| crystal | symmetry | functional | result | measured |
|---|---|---|---|---|
| Nb3Fe8Ir | P3m1 | DFT (r2SCAN) | free-carrier plasma frequency 2.07 eV; r.m.s. Fermi speed 1.43 ×10⁵ m/s; ρ·λ 18.3 ×10⁻¹⁶ Ω m²; min. plasma freq. 1.76 eV; maximum plasma energy ħω_p 2.21 eV; resistivity–mean free path product along the best axis 16.5 ×10⁻¹⁶ Ω m² | - |
| ScZrGa4 | Imm2 | DFT (r2SCAN) | σ$_{abs}$/V for a small spherical nanoparticle in water at λ = 400–700 nm 11 μm²/μm³; σ$_{abs}$/V for a small spherical nanoparticle in water at λ = 700–1350 nm 4.4 μm²/μm³ | - |
| Ga$_{2}$La | I4$_{1}$/amd | DFT (r2SCAN) | unscreened Drude plasma energy 3.82 eV; smallest principal Drude plasma energy ħω_p 3.66 eV; lowest bulk plasmon energy 13.06 eV; α$_{s}$ (opaque sample) 51 %; daylight transmittance of a 10 nm film 26 %; hyperbolic window width 0.00 eV | - |
| ordered Mg$_{3.5}$Zn$_{0.5}$Pd | P3m1 | DFT (r2SCAN) | reflectance at 450 nm 71 %; reflectance at 550 nm 79 %; reflectance at 633 nm 75 %; reflectance at 650 nm 73 % | - |
| In2O3 | Pnma | DFT (r2SCAN) | theoretical density 7.78 g cm⁻³ | In2O3 (bcc, Ia-3): density = 7.18 g/cm³ |
| V$_{2}$MnAg$_{2}$SrO$_{8}$ | C2/c | r2SCAN+U | magnetization 0.31 T | - |
| Pt$_{7}$HfCa$_{2}$P$_{3}$ | I$\bar{4}$m2 | DFT (r2SCAN) | ρλ along the worst axis 45.3 ×10⁻¹⁶ Ω m² | - |
| GaCuAu$_{2}$ | P4/mmm | DFT (r2SCAN) | DOS at the Fermi level 0.27 per eV per atom | - |
| Y$_{2}$Cs$_{3}$Br$_{9}$ | R$\bar{3}$c | r2SCAN+rVV10 | electron DOS effective mass 4.9 m_0; conduction band effective density of states N$_{c}$ at room temperature 2.7e+20 per cm³; gap to the next-higher conduction band 0.00 eV; effective hole mass 1.9 m_0; valence band DOS mass 1.7 m_0; effective density of states in the valence band at room temperature 5.4e+19 per cm³ | - |
| Pd$_{5}$Ba$_{2}$As$_{4}$ | Fmmm | DFT (r2SCAN) | nearest-neighbour bond length d(Pd–As) 2.50 angstrom; nearest-neighbour bond length d(Ba–Pd) 3.50 angstrom | - |
| Pb$_{9}$O$_{4}$Br$_{10}$ | P4/n | r2SCAN shifted to the HSE06 gap with spin–orbit coupling | direct absorption onset at α = 1 μm⁻¹ 3.18 eV; calculated blueshift of the absorption onset from the bandgap 0.13 eV; direct absorption onset at α = 10 μm⁻¹ 3.45 eV; direct-transition absorption coefficient α(589 nm) 0.00 per μm; η$_{max}$ of an ideal 0.5 μm thick solar cell (direct transitions only) 2.9 % | - |
| Li$_{2}$CsSbI$_{6}$ | R$\bar{3}$ | r2SCAN+rVV10 | ΔE$_{hull}$ 45 meV/atom; atomization energy per atom 2.59 eV per atom; theoretical density 3.91 g cm⁻³; heat of formation with spin-orbit effects included -1.018 eV per atom | - |